DFT results

SnS$_{2}$ [R$\bar{3}$m, No. 166], Mg-on-Sn substitution (Mg$_{\mathrm{Sn}}$) (site 1 of 2), 1 out of 12
functional: rev-vdW-DF2
remark: doubtful: it includes the strain energy of another functional's geometry
energy of substitution: 0.6 eV